DFT results

| formula | symmetry | case | method | remark | result |
|---|---|---|---|---|---|
| gas-phase DI channel e⁻ + C<sub>2</sub>F<sub>5</sub> → 2e⁻ + CF<sub>3</sub>CF⁺ + F | - | parent molecule: pentafluoroethyl radical | ωB97M-V//ωB97X-D3(BJ) | not checked against measurements | 0 K thermochemical limit for the reaction 15.09 eV |
| 3C-SiC | F-43m | In on C's site, in the growth that favours it most, with chemical potentials relative to the elements of 0 eV for In and -0.59 eV for C | r2SCAN with HSE06 band edges | not converged with the cell's size; the defect may not keep this charge in a larger cell; an unsure finite-size correction; not checked against measurements | E<sub>form</sub> at the VBM (q = +5) 5.46 eV |
| alpha-TeO<sub>2</sub> | P4<sub>1</sub>2<sub>1</sub>2 | Cr replacing Te | DD-RSH-CAM | this method missed its lab check on levels | emission linewidth at 300 K for hole capture by the -2 charge state 0.80 eV |
| Cu | Fm-3m | random substitution of copper by phosphorus, mean over directions with stationary atoms, 5.8 defects for every 100 sites of the host lattice | PBEsol + Kubo-Greenwood | not checked against measurements | residual electrical resistivity 32.1 μΩ·cm; residual electrical resistivity normalized by defect concentration 5.6 μΩ cm per % of sites |
| organosilica glass (SiCOH) with Si:CH3 = 3:1 (model composition Si<sub>30</sub>C<sub>10</sub>O<sub>55</sub>H<sub>30</sub>) | - | reaction Si-CH3 + H2O → Si-OH + CH4 of one molecule with one Si-CH3 bond, averaged over 3 representative bonds | rev-vdW-DF2 on r2SCAN+rVV10 geometries | the same calculation in r2SCAN+rVV10 missed its lab check on reaction energies; the glass is a bond-switching model | final-state energy relative to the free reactant molecule and pristine glass (by-product in the gas phase, negative if exoergic) -1.03 eV |
| the gas-phase dissociation CoH(CO)3 → CoH(CO)2 + CO | - | - | r2SCAN-D4//ωB97X-D3(BJ) | not checked against measurements; the double hybrid and the other functionals disagree | 0 K bond dissociation energy 1.92 eV |
| w-AlN:Sc with Sc at 25% of cation sites | - | ε = -1% (biaxial), (0001) film, Al<sub>36</sub>Sc<sub>12</sub>N<sub>48</sub> SQS supercell, collective wurtzite-to-wurtzite inversion via the layered-hexagonal geometry | HSE06 on r2SCAN+rVV10 geometries | not checked against measurements | transition-state energy for polarization switching, relative to the initial polar state 353.1 meV per formula unit |
| Mo(110)-(2×1) with 0.5 ML of O in threefold hollow sites | - | C atom (bonded to 3 H and C; one of 3 alike) of intact adsorbed tBuCOOH, adsorbed at an areal density of 0.89/nm² | r2SCAN ΔSCF on r2SCAN+rVV10 geometries | its lab check passed, but had no case like this; the hole is probably overscreened in this small cell; a charge-transfer final state, so the main line may lie higher | E<sub>B</sub>(C 1s) (E<sub>F</sub> = 0, calibrated to one experimental line) 285.62 eV |